{"formula": "substrate-free 1L 2H-WS2 containing an intralayer C interstitial", "xc": "DFT-HSE06", "remark": "the same atoms are lower as another defect; one charge is never the lowest in HSE06 (negative U); such values missed their lab check", "(+2/+1) defect level above the top of the valence band [eV]": 0.35, "(+2/+1) defect level below the bottom of the conduction band [eV]": 2.01, "(+2/+1) charge transition level relative to the vacuum level [eV]": -5.76, "(+1/0) defect level above the top of the valence band [eV]": -0.03, "(+1/0) defect level below the bottom of the conduction band [eV]": 2.39, "(+1/0) charge transition level relative to the vacuum level [eV]": -6.14}
{"formula": "ferroelectric LiTaO3", "case": "sodium-for-tantalum substitution", "xc": "DD-RSH-CAM", "(+4/+3) defect level above the top of the valence band [eV]": 2.27, "(+4/+3) defect level below the bottom of the conduction band [eV]": 4.35, "(-1/-2) defect level above the top of the valence band [eV]": 2.62, "(-1/-2) defect level below the bottom of the conduction band [eV]": 4.00, "(-2/-4) defect level above the top of the valence band [eV]": 2.74, "(-2/-4) defect level below the bottom of the conduction band [eV]": 3.88}